First-principles data

amorphous In-Ga-Zn oxide (In:Ga:Zn = 5:1:6), In atom (bonded to 6 O at 2.05 to 2.40 Å), defect-free, quenched sample 6 / r2SCAN with semicore states (remark: such values missed their lab check, which had only other elements; a learned potential made the glass) / quadrupole coupling C_Q of ¹¹⁵In -333 MHz
a-In–Ga–Zn–O with cation ratio In:Ga:Zn = 2:1:2, In atom (bonded to 5 O at 2.06 to 2.23 Å), defect-free, quenched sample 6 / LAK on r2SCAN geometries (remark: such values missed their lab check, which had only other elements; a learned potential made the glass) / quadrupole coupling C_Q of ¹¹⁵In -249 MHz
a-In–Ga–Zn–O with cation ratio In:Ga:Zn = 10:1:1, In atom (bonded to 5 O; to 6 O without the defect; 3.40 Å from the defect) at interstitial H (charge -1; as H on metal; nearest metals In at 1.8 Å, In at 2.6 Å, In at 2.9 Å, In at 3.0 Å and In at 3.1 Å) / LAK on r2SCAN geometries (remark: such values missed their lab check, which had only other elements; a learned potential made the glass; the structure isn't a minimum in HSE06; usually not the lowest form at this charge) / quadrupole coupling C_Q of ¹¹⁵In -196 MHz
In-Zn-O in the amorphous phase (In:Zn at. ratio 5:1), In atom (bonded to 5 O; to 6 O without the defect; 2.65 Å from the defect) at an O vacancy (charge 0; the missing O was bonded to 4 In; nearest metals In at 1.9 Å, In at 2.3 Å, In at 2.5 Å, In at 2.7 Å and Zn at 3.1 Å) / LAK on r2SCAN geometries (remark: such values missed their lab check, which had only other elements; a learned potential made the glass; it may ionize in a larger cell) / quadrupole coupling C_Q of ¹¹⁵In 272 MHz
In-Zn-O in the amorphous phase (In:Zn at. ratio 2:1), In atom (bonded to 6 O; 3.71 Å from the defect) at interstitial H (charge -1; as H on metal; nearest metals In at 1.8 Å, In at 2.1 Å, In at 2.4 Å, Zn at 3.0 Å and Zn at 3.1 Å) / LAK on r2SCAN geometries (remark: such values missed their lab check, which had only other elements; a learned potential made the glass; usually not the lowest form at this charge) / quadrupole coupling C_Q of ¹¹⁵In 273 MHz
In-Ga-O in the amorphous phase (In:Ga at. ratio 2:1), In atom (bonded to 5 O; 3.57 Å from the defect) at an O vacancy holding two H (charge +2; as one H on metal and a hydroxyl; the missing O was bonded to 2 In and 1 Ga; nearest metals Ga at 1.9 Å, In at 2.2 Å, In at 2.2 Å, In at 3.4 Å and In at 3.7 Å) / r²SCAN (remark: such values missed their lab check, which had only other elements; a learned potential made the glass) / quadrupole coupling C_Q of ¹¹⁵In -176 MHz / field-gradient asymmetry η 0.48
a-In–Ga–Zn–O with cation ratio In:Ga:Zn = 2:3:1, In atom (bonded to 4 O at 2.02 to 2.08 Å), defect-free, quenched sample 7 / r2SCAN with semicore states (remark: such values missed their lab check, which had only other elements; a learned potential made the glass; the sign means little, as η is near 1) / quadrupole coupling C_Q of ¹¹⁵In -127 MHz
a-In–Ga–Zn–O with cation ratio In:Ga:Zn = 2:1:1, In atom (bonded to 6 O; 3.12 Å from the defect) at an O vacancy (charge +2; the missing O was bonded to 2 In and 1 Ga; nearest metals In at 2.0 Å, In at 2.3 Å, Ga at 2.5 Å, In at 3.1 Å and In at 3.4 Å) / r²SCAN (remark: such values missed their lab check, which had only other elements; a learned potential made the glass; includes a lasting rearrangement of the glass) / quadrupole coupling C_Q of ¹¹⁵In -171 MHz / field-gradient asymmetry η 0.18